TASK gives extra H atom at an interstitial site near the amorphous HfO2/amorphous In3GaZn2O8 interface (3.0 Å into the amorphous In3GaZn2O8 from interface 1, bonded to 1 O at charge +1, bonded to 1 Ga + 1 In at charge -1) (remark: one site in one model; shallow levels aren't counted) a thermodynamically stable charge state for all Fermi levels in the gap of amorphous In3GaZn2O8 of 1 e.

HSE06 gives In-site Sn with added H close to the a-Al2O3/a-In3GaZn2O8 interface (6.6 Å into the amorphous In3GaZn2O8 from interface 1) (remark: one site in one model; shallow levels aren't counted) a thermodynamically stable charge state for all Fermi levels in the gap of amorphous In3GaZn2O8 of 2 e.